Calculated properties

r2SCAN+rVV10 run on In2BeCl4 (No. 121) finished: energy of formation = -1.34 eV/atom
r2SCAN run on Zn2CoHf (No. 59) finished: sizes of spin moments (with spin-orbit coupling, Co) = 1.19 μB